DFT results

At the DFT (r2SCAN) level, PdNi3Si4 (space group Pm) shows a shortest Ni–neighbor distance in the first coordination shell of 2.235 angstrom and a maximum distance from Ni to its first-shell neighbors of 2.772 angstrom.

According to PBE+U, Eu4ZrAl15 (space group R-3m) has a lattice parameter a of 6.194 angstrom and a c lattice constant of 36.42 angstrom.

At the DFT-PBEsol level, tetragonal Cu₈PdMg₃ (space group P4̄m2) shows a lattice parameter a of 4.829 angstrom, a c lattice constant of 6.937 angstrom, a density of 7.060 g/cm^3, a mean NN distance of 2.536 angstrom, a shortest Cu–neighbor distance in the first coordination shell of 2.404 angstrom and a maximum distance from Cu to its first-shell neighbors of 2.868 angstrom.

At the DFT-PBEsol level, cubic ordered Ge₀.₁₂₅Si₀.₈₇₅ (space group P4̄3m) ((001) biaxial strain, ε = -3.6%) shows a cell volume per atom of 19.8 Å³/atom.

Experiment gives Nb2O5 (orthorhombic, Pbam) a band gap of 3.5 eV. At the hybrid DFT (HSE06) level, orthorhombic Nb₂O₅ (space group Pbam) shows a computed lowest direct band-gap energy E_dir of 3.921 eV.

According to PBE+D3, trigonal AlIn₂N₂As (space group P3m1) (remark: doubtful: the cell is unstable against strain in DFT) has an elastic tensor component C11 of 143.6 GPa, an elastic tensor component C12 of 64.06 GPa, an elastic tensor component C13 of 14.36 GPa, an elastic tensor component C33 of 63.98 GPa and an elastic tensor component C44 of -29.16 GPa.

At the MACE-MPA-0+D3(BJ) (machine-learned potential) level, trigonal ordered HfS₀.₅Se₁.₅ (space group P3m1) ((0001) biaxial strain, ε = +2%) shows an elastic strain energy of 7.743 meV/atom and an average in-plane normal stress (+ tensile, − compressive) of 2.561 GPa.

At the PET-OMAD-S (machine-learned potential) level, orthorhombic Al₃AsSb₂ (space group Imm2) shows a bulk elastic modulus of 56 GPa.

According to DFT-PBEsol, ZrCuSn2 (space group P4/nmm) has an enthalpy of formation of -0.40 eV per atom.

According to DFT-PBE, tetragonal ordered Li₂InSb₀.₅As₀.₅ (space group P4/mmm) (remark: doubtful) has a near-Fermi-level density of states (DOS, window half-width ≈ 0.2 eV) of 0.244 states/eV per atom.

At the hybrid DFT (HSE06) level, orthorhombic VTaK₂O₆ (space group Amm2) ((001) biaxial strain, ε = -0.75%) shows a computed E_g of 3.38 eV.

At the DFT-PBE level, hcp Al (space group P6₃/mmc) shows a near-Fermi-level density of states (DOS, window half-width ≈ 0.2 eV) of 0.408 states/eV per atom.

At the MS2 level, trigonal ordered MgMn₂S₂.₅Se₀.₅ (space group P3m1) shows a magnetic moment per atom of 1.67 μ_B/atom.

According to DFT-PBEsol, novgorodovaite (CaCH₂O₃Cl) ((001) biaxial strain, ε = -1%) has a maximum distance from O to its first-shell neighbors of 1.263 angstrom and an ε_zz (z normal to the (001) plane) of 0.885 %.

According to DFT (LDA), tetragonal SnBaO₂ (space group P4mm) has a G_VRH of 35.16 GPa, a Young's modulus (Voigt–Reuss–Hill average) of 90.86 GPa, an elastic tensor component C11 of 129.6 GPa, an elastic tensor component C12 of 94.94 GPa and an elastic tensor component C13 of 58.19 GPa.

According to DFT-PBE, a sheet of Pt₂VTe₆ has a near-Fermi-level density of states (DOS, window half-width ≈ 0.2 eV) of 0.463 states/eV per atom, a spin polarization near the Fermi level of 64.16 % and a highest spin moment of any atom of 1.571 Bohr magnetons.